{"compound": "Si2H6/CoSi2(111) (Si termination, CH2CHCH2 precoverage 6.3 nm⁻²)", "system": "1.12 nm² cell", "method": "rev-vdW-DF2", "remark": "the surface itself rearranges; the search may have missed a lower arrangement of the layer", "maximum Si–H bond distance in the adsorbate [Å]": 1.50, "d_Si–Si of the adsorbed species [Å]": 2.34}